Computed values

the N2H4* → 2 NH2* step on Ru(0001) bearing an adlayer of 5.9 CH3/nm² (1.02 nm² surface supercell) was studied in r2SCAN+rVV10//rev-vdW-DF2 (remark: not checked against measurements), where its reaction energy with each species adsorbed separately equals -1.60 eV.
The etch step *ReF4 + *F → ReF5(g) (the Re is an adatom, and takes F from the terrace) on Re(0001) with a terrace F density of 3.8 per nm² (surface unit cell of 1.05 nm²) was studied in rev-vdW-DF2//r2SCAN+rVV10 (remark: not checked against measurements), where its reaction energy to the adsorbed products, before desorption equals 0.85 eV and its reaction energy to the adsorbed product in its lowest form found equals 0.32 eV.
Within rev-vdW-DF2//r2SCAN+rVV10, the reaction O-H* + O-InCl2* → (O)2InCl* + HCl (later ligand exchange; following O-H* + InCl3 → O-InCl2* + HCl; the grafted In is bonded to one O and one OH of the surface) on hydroxylated In2O3 (bixbyite) (111), 3.4 bridging OH/nm^2 (surface cell area 1.78 nm²) (remark: not checked against measurements) is found to have a reaction energy to the separated products of 2.43 eV, a ΔEr at the best site identified, products at infinite separation of 2.03 eV, a reaction energy to the adsorbed products, before desorption of 2.03 eV and a desorption energy of the gaseous product of 0.40 eV.
The reaction La-O + H2O → La-OH + H-O of one molecule with one La-O bond in glassy La2O3 (attack at the La of one LaO6 unit, on a typical 2.35 Å bond whose leaving O is shared by 4 La at 92°, 100° and 159° to it) was studied in r2SCAN on r2SCAN+rVV10 geometries (remark: the same calculation in r2SCAN+rVV10 missed its lab check on reaction energies; a learned potential made the glass; other bonds change too; the search is unsure in glasses with a metal; the molecule splits at another bond first; the attacked bond doesn't fully break), where its overall reaction energy from the free gas molecule and guest-free glass to the product (negative if downhill) equals -1.49 eV.
The reaction O-ZnEt* + H2O2 → O-Zn(OEt)* + H2O (oxidant's insertion; following O-H* + ZnEt2 → O-ZnEt* + C2H6; the grafted Zn is bonded to one O and one OH of the surface) on hydroxylated wurtzite ZnO(0001) (5.6 bridging OH nm⁻²) (surface cell area 1.08 nm²) was studied in r2SCAN+rVV10 (remark: not checked against measurements; other bonds change too; the polar slab has an unscreened field), where its reaction energy from separated reactants to separated products equals -3.79 eV, its pre-desorption reaction energy, from separated reactants to adsorbed products equals -5.09 eV and its desorption energy of the gaseous product equals 1.30 eV.
The reaction S-S + H2O → S-OH + H-S of one molecule with one S-S bond in glassy GeS2 (lowest value found among bonds of this type) was studied in PBE0-D3(BJ) on r2SCAN+rVV10 geometries (remark: the same calculation in r2SCAN+rVV10 missed its lab check on reaction energies; a learned potential made the glass), where its overall reaction energy from the free gas molecule and guest-free glass to the product (negative if downhill) equals 0.67 eV.
Within RPBE//rev-vdW-DF2, the bond scission of adsorbed CHCHC that gives CHC* and CH* on the Al-terminated (10-11) surface of Ni2Al3 (remark: not checked against measurements) is found to have a reaction energy with each species adsorbed separately of -0.22 eV.
the surface reaction CH3NH2_ads → CH3NH_ads + H_ads on single-crystal Pt(111) was studied in optB88-vdW//rev-vdW-DF2 (remark: not checked against measurements), where its reaction energy with each species adsorbed separately equals 0.63 eV.
the dissociation step *CF2C(O)O → *CF2 + *CO2 on the (100) facet of Rh was studied in RPBE//rev-vdW-DF2 (remark: not checked against measurements), where its reaction energy with each species adsorbed separately equals -0.37 eV.
the reaction SiH3CH3* → SiH2CH3* + H* on Si-terminated CoSi2(111) precovered with 1.3 iPr-amd per nm² (1.49 nm² cell, iPr-amd: N,N'-diisopropylacetamidinate) was studied in RPBE//rev-vdW-DF2 (remark: not checked against measurements), where its reaction energy with each species adsorbed separately equals 0.22 eV.
Within r2SCAN+rVV10//rev-vdW-DF2, the reaction HfBr* + H* → Hf* + HBr* on Si-terminated HfSi(210) (axes b < c < a) (remark: this method puts whole depositions too far uphill) is found to have a reaction energy with each species adsorbed separately of 2.67 eV.
Within r2SCAN+rVV10//rev-vdW-DF2, the reaction of adsorbed AlH2 with adsorbed CuCl to form adsorbed AlH2Cl and an adsorbed copper atom on Al/Cu-terminated θ-CuAl2(101) (remark: this method puts whole depositions too far uphill) is found to have a reaction energy with each species adsorbed separately of -0.21 eV.
The reaction Br* + H* → HBr(g) (recombinative desorption) at facing atoms of two dimer rows (Ge-Br and Ge-H) on clean Ge(001)-(2×1) apart from the reaction site (surface cell area 2.56 nm²) was studied in RPBE//r2SCAN+rVV10 (remark: not checked against measurements), where its reaction energy to the separated products equals 1.15 eV.
Within HSE06-D3(BJ)//r2SCAN+rVV10, the reaction BCl* → B* + Cl* (decomposition of an adsorbed fragment; the group's Cl moves to a surface Ge atom that is bonded to its site) bridging neighbouring atoms of two dimers in one row (Si and Si) on otherwise clean 2×1 surface of fully strained Si0.5Ge0.5(001) on Si, in-plane strain −2.0% (surface cell area 2.36 nm²) (remark: not checked against measurements; a state with two lone dangling bonds may have a lower, spin-polarized form; one random arrangement of the alloy; the reference surface relaxed to a lower form) is found to have a ΔE_rxn of 0.58 eV.
Within RPBE//rev-vdW-DF2, the reaction Si2H6* → 2 SiH3* on Si-terminated MnP-type RhSi(011) (axes b < a < c) precovered with 12.6 Si per nm² (1.58 nm² surface supercell) (remark: not checked against measurements; the search may have missed a lower arrangement of the layer) is found to have a reaction energy with each species adsorbed separately of -1.00 eV.
Within optB88-vdW//rev-vdW-DF2, IrO(acac)(ad) → Ir(acac)(ad) + O(ad) on iridium (100) (acac: acetylacetonate) (remark: this method puts whole depositions too far uphill) is found to have a reaction energy with each species adsorbed separately of -0.25 eV.